scalar-relativistic MP2 gives the isolated neutral Ga–Kr diatomic system (zero of energy at infinitely separated atoms, lowest electronic state obtained) (remark: not checked against measurements) an interaction potential at an internuclear distance of 0.35 Å of 4881.3 eV, an interaction potential at an internuclear distance of 0.4 Å of 3413.1 eV, an interaction potential at an internuclear distance of 0.45 Å of 2446.1 eV, an interaction potential at an internuclear distance of 0.5 Å of 1783.6 eV, an interaction potential at an internuclear distance of 0.6 Å of 1020.0 eV and an interaction potential at an internuclear distance of 0.7 Å of 571.9 eV.
scalar-relativistic PBE0 gives the isolated neutral Li–Pd diatomic system (energies in the center-of-mass system, classical scattering by the repulsive branch of the lowest state identified) (remark: not checked against measurements) a σ$_{MT}$(E = 100 eV) of 1.91 Å², a σ$_{MT}$(E = 300 eV) of 1.02 Å², a σ$_{MT}$(E = 1000 eV) of 0.449 Å² and a σ$_{MT}$(E = 3000 eV) of 0.179 Å².
ωB97M-V/SMD//B3LYP-D4 predicts that the intermediate in the aqueous cleavage of the Si-Si bond of Si(OH)2F-SiH3 (a cluster model of silicon) by HF (3 further explicit waters, etchant at 1 mol/L, associative path; at this point: adduct) has a Wiberg bond index of the Si–Si bond to the leaving group of 0.89, an IAO charge on the central Si atom of 1.59 e and an IAO charge q(Si) of the leaving atom of 0.29 e.
RPBE//rev-vdW-DF2 predicts that the formation of SiHF* and an adsorbed hydrogen atom from SiH$_2$F* on silicon-terminated C49-type TiSi$_2$(021) (Miller indices for a < c < b) (remark: not checked against measurements) has a reaction energy E$_{rxn}$, non-interacting separate adsorbates of -0.19 eV.
binary-encounter-Bethe (BEB) theory on Hartree-Fock orbitals with an ωB97M-V threshold predicts that gaseous GeMe3(OH) (name: hydroxytrimethylgermane) (remark: not checked against measurements) has an electron-impact ionization rate constant (Maxwellian EEDF, T$_e$ = 2 eV) of 2.2e-16 m³/s, an electron-impact ionization rate constant (Maxwellian EEDF, T$_e$ = 3 eV) of 2.1e-15 m³/s, an electron-impact ionization rate constant (Maxwellian EEDF, T$_e$ = 5 eV) of 1.5e-14 m³/s and an electron-impact ionization rate constant (Maxwellian EEDF, T$_e$ = 10 eV) of 8.7e-14 m³/s.
DD-PBE0 gives N-doped amorphous Ga-Zn-O (one N_O, Ga:Zn = 2:1) (at an O site with original bond lengths of 1.82 and 1.84 Å (Ga–O) and 1.95 Å (Zn–O)) (remark: a learned potential made the glass; not checked against measurements, and a related check on crystals missed; one site in one model) an O-vacancy filling reaction energy vs. ½N$_2$ (q$_{empty}$ = 0, q$_{filled}$ = -1, E$_F$ at CBM, favorable below zero) of -0.84 eV and an O-vacancy filling reaction energy vs. ½N$_2$ (q$_{empty}$ = +2, q$_{filled}$ = -1, E$_F$ at CBM, favorable below zero) of -3.01 eV.
B2GP-PLYP-D3(BJ)//ωB97X-D3(BJ) predicts that the gas-phase dissociative ionization e⁻ + Ge(NHMe)(NEtMe) → Ge(NEtMe)⁺ + NHMe + 2 e⁻ (remark: not checked against measurements) has a thermochemical threshold at 0 K of 9.51 eV.
HSE06-D3(BJ)//r2SCAN+rVV10 gives the reaction N-H* + SiH2Cl2 → N-SiH2Cl* + HCl (first ligand exchange) on β-Si$_3$N$_4$ (0001) surface with NH$_2$ and NH densities of 6.0 and 6.0 nm⁻², respectively (1.50 nm² supercell) (remark: not checked against measurements) a precursor-state adsorption energy before reaction (negative = bound) of -0.72 eV, a reaction energy ΔE, separated reactants → separated products of -0.06 eV, a reaction energy ΔE, separated reactants → separated products, at the most favorable site found of -0.16 eV, a ΔE$_{rxn}$ from the separated reactants to the adsorbed products, prior to desorption of -0.78 eV and a product desorption energy of 0.72 eV.